{"formula": "Ga₄Al₂N₃P₃", "sg": "No. 156", "case": "neutral vacancy on the N sublattice (site 1 of 3), 36-site supercell, all Δμ = 0 relative to the elemental phases", "xc": "PET-OMat-S (machine-learned potential)", "E_form [eV]": 1.94}
{"formula": "(10-10) AuCu₃Sn₄ surface", "sg": "No. 164", "case": "3.6 Å thick layer", "xc": "GGA-PBEsol", "avg. NN distance r_NN [Å]": 2.567, "slab thickness d between the centres of the outermost atoms [Å]": 2.104, "closest atom–atom distance [Å]": 2.512}
{"formula": "β-GaS", "sg": "P63/mmc", "case": "Se substituting for S, 1 in 16", "xc": "PBE0@PBE", "computed largest gap near E_F [eV]": 2.944, "computed highest occupied to lowest unoccupied eigenvalue gap [eV]": 2.944, "experimental value": "undoped GaS (P63/mmc): band gap 2.5 eV"}
{"formula": "TiGeN2O", "sg": "Cc", "xc": "MACE-MPA-0+D3(BJ) (machine-learned potential)", "ΔE_f [eV/atom]": -1.22}
{"formula": "WMoO6", "sg": "Pm", "case": "sheet, 2 layers", "xc": "r²SCAN", "directional harmonic mean hole mass ⟨1/m_h*⟩⁻¹ [m_0]": 1.196}
{"formula": "(110) TiNbRu₂ surface", "sg": "No. 123", "case": "8.7 Å thick layer", "xc": "SevenNet-0 (machine-learned potential)", "surface energy γ [J m-2]": 1.38}
{"formula": "digallium pentatelluride", "sg": "No. 87", "case": "neutral vacancy on the Te sublattice (3-fold site), Te-rich environment, 28 atoms per supercell", "xc": "PBEsol+D3", "remark": "doubtful: it includes the strain energy of another functional's geometry", "E_form [eV]": 2.35}
{"formula": "Co", "sg": "Fm-3m", "case": "(001) surface, 6.9 Å film", "xc": "GGA-PBEsol", "work function Φ [eV]": 4.72, "experimental value": "Co (fcc, Fm-3m): work function 5 eV"}